Simulation summary

HfSnO$_3$ (space group R3m) by BLYP → elastic-constant Debye temperature T$_D$ 341.3 K
Ga$_2$Al$_3$CuO$_8$ (space group Imm2) by hybrid DFT (HSE06) → elastic-constant Debye temperature T$_D$ 654.6 K
Cu$_2$Sr (space group P6/mmm) by BEEF-vdW → elastic-constant Debye temperature T$_D$ 235.3 K
Au$_3$Ba$_2$Si (space group Pmm2) by DFT (PBEsol) → elastic-constant Debye temperature T$_D$ 162.7 K